According to HSE06+D3, C9H8BrNO2 [P-1, triclinic] (at 8 GPa) has a longest H bond length in the first coordination shell of 1.084 Å and a ΔV/V0 of -24.58 %.
At the r²SCAN+D3(BJ) level, C10H6Cl2AuI4N2 [P-1, triclinic] (-2% biaxial strain in the (001) plane) shows a longest H bond length in the first coordination shell of 1.082 Å and an ε⊥ (normal to the (001) plane) of 3.242 %.
According to r²SCAN+D3(BJ), C14H9I [Pnma, orthorhombic] has a longest H bond length in the first coordination shell of 1.084 Å.
At the r²SCAN+D3(BJ) level, C2H4N4 [P2_1/c, monoclinic] shows a longest H bond length in the first coordination shell of 1.040 Å.
According to r²SCAN+rVV10, C6H14N8NiO2 [P2_1/c, monoclinic] (at 4 GPa) has a longest H bond length in the first coordination shell of 1.091 Å and a ΔV/V0 of -13.32 %.
At the r²SCAN+D3(BJ) level, C10H8Br2Cl2N2Pd [P-1, triclinic] (at 1 GPa) shows a longest H bond length in the first coordination shell of 1.080 Å and a ΔV/V0 of -7.116 %.
According to r²SCAN+D3(BJ), C8H10N2O6 [P1, triclinic] (-2.4% uniaxial strain along [100]) has a longest H bond length in the first coordination shell of 1.097 Å and a mean transverse strain ε_trans of 0.972 %.
According to r²SCAN+D3(BJ), C2H6N10O2 [P-1, triclinic] (at 4 GPa) has a longest H bond length in the first coordination shell of 1.056 Å and a ΔV/V0 of -11.52 %.